Calculated properties

r2SCAN run on RuO2 (No. 136) (remark: may be too low, without LO-TO splitting) finished: highest phonon frequency = 707 cm-1